DFT results

LaRhNiSi2 (P4/nmm), (100) surface, 8.2 Å film / vdW-DF-cx / work function: 4.1 eV
NiSiSe, slab cut parallel to the (100) plane, around 8 angstroms thick, outermost selenium swapped out for tellurium / optB88-vdW (remark: doubtful: the gap is so narrow that the bands may be crossed or inverted) / calculated smallest direct gap: 0.160 eV
La2NiAg (P21/m), neutral Ag vacancy, 32-atom cell / vdW-DF2 / density of states within about 0.4 eV of the Fermi level: 0.982 states/eV per atom
L11 PdAg (R-3m), neutral palladium vacancy, periodic cell with 32 atoms / SG4 / density of states within about 0.4 eV of the Fermi level: 0.518 states/eV per atom
(0001)-oriented Ti$_{3}$Nb$_{2}$Al$_{2}$ surface (R-3m), film 13.3 angstroms in thickness / PBEsol / density of states within about 0.2 eV of the Fermi level: 1.183 states/eV per atom
(010)-oriented Ti$_{2}$W surface (P2$_{1}$/m), film 4.5 angstroms in thickness / r²SCAN / mean distance to the nearest neighbour: 2.570 Å / distance between the film's outermost nuclei: 2.144 Å / shortest distance between two atoms: 2.511 Å
InAlBSb3 (Imm2) / PBEsol / volume: 27 Å³ per atom
stannite Cu$_{2}$CoSnSe$_{4}$, substitutional zinc impurity at the copper site, site fraction 1/8 / PBEsol+DMFT / largest lasting moment of a d shell in the paramagnet: 2.817 μB / largest instantaneous moment of a d shell: 2.869 μB
(10-11)-oriented HfFe$_{6}$Sn$_{6}$ surface (P6/mmm), film 12.2 angstroms in thickness / mBEEF (remark: not the ground state) / net magnetic moment: 1.1 μB per atom
ordered Cd$_{0.875}$Hg$_{0.125}$S$_{0.75}$Te$_{0.25}$ (P3m1) / HSE06 / calculated widest gap near the Fermi level: 0.220 eV / calculated gap between filled and empty levels: 0.220 eV
Ta$_{3}$Mo$_{4}$ (I4/mmm) / TASK / density of states within about 0.2 eV of the Fermi level: 0.476 states/eV per atom
In$_{2}$Sb$_{4}$Te$_{9}$ (Cm) / r²SCAN+D3(BJ) (remark: doubtful: the gap is so narrow that the bands may be inverted) / hole mass (harmonic mean over directions): 0.306 m_e
(100)-oriented PbO$_{2}$ surface (I4/m), film 11.2 angstroms in thickness / r²SCAN / surface energy: 0.6 J/m²
(11-20)-oriented ZnMoF$_{6}$ surface (R-3), film 5.2 angstroms in thickness / PBEsol / ionization potential: 5.7 eV
YZnSn2 (P4/nmm) / PBEsol / calculated band gap: 0.0 eV
ScPd$_{6}$Ge$_{2}$ (P-62m) / PBEsol / bulk modulus: 161 GPa